Calculated properties

Within r²SCAN, a-LuPrO$_{3}$ in contact with single-layer WS$_{2}$ (remark: a learned potential made the glass; this method failed its lab check) is found to have an insulator density of 7.798 g/cm³ and an insulator's optical permittivity of 3.979.
Within r²SCAN, a-AlYO$_{3}$ in contact with single-layer MoS$_{2}$ (remark: a learned potential made the glass; this method failed its lab check) is found to have an insulator density of 4.063 g/cm³ and an insulator's optical permittivity of 3.221.
a-Si$_{0.8}$La$_{0.2}$O$_{1.16}$N$_{0.5}$ in contact with Si was studied in r²SCAN (remark: a learned potential made the glass; this method failed its lab check), where its insulator density equals 3.367 g/cm³ and its insulator's optical permittivity equals 3.015.
a-Ga$_{0.7}$Tb$_{0.3}$O$_{1.5}$ in contact with 4H-SiC was studied in r²SCAN (remark: a learned potential made the glass), where its insulator density equals 5.882 g/cm³ and its insulator's optical permittivity equals 3.443.
Within r²SCAN, a-P$_{0.8}$Ti$_{0.2}$O$_{2.4}$ in contact with Si (remark: a learned potential made the glass; this method failed its lab check) is found to have an insulator density of 2.097 g/cm³ and an insulator's optical permittivity of 2.366.
a-AlLuO$_{3}$ in contact with Si was studied in r²SCAN (remark: a learned potential made the glass; this method failed its lab check), where its insulator density equals 6.543 g/cm³ and its insulator's optical permittivity equals 3.216.
Within r²SCAN, a-Be$_{0.7}$Hf$_{0.3}$O$_{1.3}$ in contact with 4H-SiC (remark: a learned potential made the glass) is found to have an insulator density of 5.580 g/cm³ and an insulator's optical permittivity of 3.294.
a-AlPO$_{4}$ in contact with 4H-SiC was studied in r²SCAN (remark: a learned potential made the glass), where its insulator density equals 2.137 g/cm³ and its insulator's optical permittivity equals 2.068.
Within r²SCAN, a-B$_{0.7}$Si$_{0.3}$ON$_{0.43}$ in contact with Si (remark: a learned potential made the glass; this method failed its lab check) is found to have an insulator density of 1.883 g/cm³ and an insulator's optical permittivity of 2.340.
a-Ge$_{0.7}$B$_{0.3}$O$_{1.13}$N$_{0.48}$ in contact with 4H-SiC was studied in r²SCAN (remark: a learned potential made the glass), where its insulator density equals 3.543 g/cm³ and its insulator's optical permittivity equals 2.986.
Within r²SCAN, a-Hf$_{0.7}$Nb$_{0.3}$O$_{1.84}$N$_{0.2}$ in contact with InGaAs$_{2}$ (remark: a learned potential made the glass; this method failed its lab check) is found to have an insulator density of 7.185 g/cm³ and an insulator's optical permittivity of 4.463.
amorphous Si0.7Mg0.3O1.7 on SiGe was studied in r²SCAN (remark: a learned potential made the glass; this method failed its lab check), where its insulator density equals 2.365 g/cm³ and its insulator's optical permittivity equals 2.247.
amorphous LuYO3 on 4H-SiC was studied in r²SCAN (remark: a learned potential made the glass), where its insulator density equals 7.011 g/cm³ and its insulator's optical permittivity equals 3.696.
Within r²SCAN, amorphous B0.5Ti0.5O1.5N0.17 on 4H-SiC (remark: a learned potential made the glass) is found to have an insulator density of 2.606 g/cm³ and an insulator's optical permittivity of 3.680.
amorphous Al0.6Y0.4O1.29N0.14 on GaN was studied in r²SCAN (remark: a learned potential made the glass), where its insulator density equals 3.840 g/cm³ and its insulator's optical permittivity equals 3.272.
amorphous Y0.7Ga0.3O1.5 on InAs was studied in r²SCAN (remark: a learned potential made the glass; this method failed its lab check), where its insulator density equals 4.921 g/cm³ and its insulator's optical permittivity equals 3.630.
Within r²SCAN, amorphous Hf0.6Si0.4O2 on GaP (remark: a learned potential made the glass; this method failed its lab check) is found to have an insulator density of 5.675 g/cm³ and an insulator's optical permittivity of 3.046.
a-ZrO$_{2}$ in contact with single-layer MoTe$_{2}$ was studied in r²SCAN (remark: a learned potential made the glass; this method failed its lab check), where its insulator density equals 5.262 g/cm³ and its insulator's optical permittivity equals 4.525.
amorphous Ti0.6Ga0.4O1.8 on InSb was studied in r²SCAN (remark: a learned potential made the glass; this method failed its lab check), where its insulator density equals 3.787 g/cm³ and its insulator's optical permittivity equals 4.016.
a-Nd$_{2}$O$_{3}$ in contact with InP was studied in r²SCAN (remark: a learned potential made the glass; this method failed its lab check), where its insulator density equals 6.466 g/cm³ and its insulator's optical permittivity equals 4.085.
a-B$_{0.6}$Y$_{0.4}$O$_{1.29}$N$_{0.14}$ in contact with Si$_{3}$Ge was studied in r²SCAN (remark: a learned potential made the glass; this method failed its lab check), where its insulator density equals 3.491 g/cm³ and its insulator's optical permittivity equals 3.060.
a-Y$_{0.7}$P$_{0.3}$O$_{1.1}$N$_{0.47}$ in contact with Si was studied in r²SCAN (remark: a learned potential made the glass; this method failed its lab check), where its insulator density equals 4.379 g/cm³ and its insulator's optical permittivity equals 3.770.
amorphous Dy0.6Ga0.4O1.5 on 4H-SiC was studied in r²SCAN (remark: a learned potential made the glass), where its insulator density equals 7.137 g/cm³ and its insulator's optical permittivity equals 3.650.
amorphous AlGaO3 on monolayer WS2 was studied in r²SCAN (remark: a learned potential made the glass; this method failed its lab check), where its insulator density equals 3.887 g/cm³ and its insulator's optical permittivity equals 2.937.